Calculated properties

Ba2CuAuO4 in P4/mmm, -1% biaxial strain in the (100) plane by PBEsol+DMFT => largest lasting moment of a d shell in the paramagnet 0.017 μB, largest instantaneous moment of a d shell 0.482 μB, mass enhancement of the quasiparticles 1.002
TiIrPtAu in Pmmm, on the lattice of TiIrPtNi by PBEsol+DMFT => largest lasting moment of a d shell in the paramagnet 0.101 μB, largest instantaneous moment of a d shell 1.570 μB, mass enhancement of the quasiparticles 1.092
MgTiGa2 in P4/mmm, on the lattice of MgZrGa2 by PBEsol+DMFT => largest lasting moment of a d shell in the paramagnet 0.294 μB, largest instantaneous moment of a d shell 1.709 μB, mass enhancement of the quasiparticles 1.308
ZrFe2Si2 in I4/mmm by PBEsol+DMFT => largest lasting moment of a d shell in the paramagnet 0.284 μB, largest instantaneous moment of a d shell 1.669 μB, mass enhancement of the quasiparticles 1.359
VRuIrPt in Pmmm by PBEsol+DMFT => largest lasting moment of a d shell in the paramagnet 0.139 μB, largest instantaneous moment of a d shell 1.831 μB, mass enhancement of the quasiparticles 1.152
ordered W0.5Mo0.5 in P21/m by PBEsol+DMFT => largest lasting moment of a d shell in the paramagnet 0.042 μB, largest instantaneous moment of a d shell 1.731 μB, mass enhancement of the quasiparticles 1.051
Ga2TiO5 in Cmcm by PBEsol+DMFT => largest lasting moment of a d shell in the paramagnet 0.009 μB, largest instantaneous moment of a d shell 1.163 μB
Ge2RuNbO6 in R3 by PBEsol+DMFT => largest lasting moment of a d shell in the paramagnet 0.240 μB, largest instantaneous moment of a d shell 1.355 μB, mass enhancement of the quasiparticles 1.178
FeNi5 in Cmmm, on the lattice of PdNi5 by PBEsol+DMFT => largest lasting moment of a d shell in the paramagnet 2.627 μB, largest instantaneous moment of a d shell 2.821 μB
TaNbV2C3 in R3m by PBEsol+DMFT => largest lasting moment of a d shell in the paramagnet 0.160 μB, largest instantaneous moment of a d shell 1.762 μB, mass enhancement of the quasiparticles 1.132
MnPtO4 in P-1 by PBEsol+DMFT => largest lasting moment of a d shell in the paramagnet 3.032 μB, largest instantaneous moment of a d shell 3.220 μB
ZrTi5O3 in P31m by PBEsol+DMFT => largest lasting moment of a d shell in the paramagnet 0.077 μB, largest instantaneous moment of a d shell 1.575 μB, mass enhancement of the quasiparticles 1.202
Mg3TiIr4 in P4/mmm by PBEsol+DMFT => largest lasting moment of a d shell in the paramagnet 0.069 μB, largest instantaneous moment of a d shell 1.538 μB, mass enhancement of the quasiparticles 1.016
3R-niobium(IV) selenide by PBEsol+DMFT => largest lasting moment of a d shell in the paramagnet 0.277 μB, largest instantaneous moment of a d shell 1.713 μB, mass enhancement of the quasiparticles 1.192
dicobalt boride in I4/mcm by PBEsol+DMFT => largest lasting moment of a d shell in the paramagnet 0.459 μB, largest instantaneous moment of a d shell 1.493 μB, mass enhancement of the quasiparticles 1.776
YTiAl in P4/nmm by PBEsol+DMFT => largest lasting moment of a d shell in the paramagnet 0.388 μB, largest instantaneous moment of a d shell 1.691 μB, mass enhancement of the quasiparticles 1.208